DFT results

HSE06 hybrid DFT gives monoclinic BrCsI (Cm, No. 8) (remark: doubtful: it includes the strain energy of another functional's geometry) a formation energy of -1.3 eV per atom.
RPA@PBEsol gives hexagonal GeMnNi (P6_3/mmc, No. 194) (remark: doubtful: it includes the strain energy of another functional's geometry) a formation energy of -0.2 eV per atom.
GGA-PBEsol gives monoclinic Hg4SeTe5Zn2 (Cm, No. 8) a formation energy of -0.2 eV per atom.
PET-OMat-S (machine-learned potential) predicts that tetragonal Fe2Ni5W (I4/mmm, No. 139) has a formation energy of 0.0 eV per atom.
GGA-PBEsol predicts that LuGaO3 (Pm-3m) has a formation energy of -2.4 eV per atom.
GGA-PBEsol predicts that MgZn5Te6 (P3m1) has a formation energy of -0.5 eV per atom.
r2SCAN+rVV10 gives trigonal HfReSe3Te (P3m1, No. 156) (remark: doubtful) a formation energy of -0.7 eV per atom.
GGA-PBEsol gives rhombohedral Hf3Ir2Ti3 (R32, No. 155) a formation energy of -0.5 eV per atom.
OFR2 predicts that trigonal C5Ge3Sn4 (P3m1, No. 156) (remark: doubtful: it includes the strain energy of another functional's geometry) has a formation energy of 0.8 eV per atom.
GGA-PBEsol predicts that trigonal Al3Rh2 (P-3m1, No. 164) has a formation energy of -0.8 eV per atom.
r2SCAN meta-GGA predicts that hexagonal GaVZn (P6_3/mmc, No. 194) has a formation energy of -0.1 eV per atom.
r2SCAN meta-GGA gives tetragonal Ga2Ir2La (P4/nmm, No. 129) a formation energy of -0.8 eV per atom.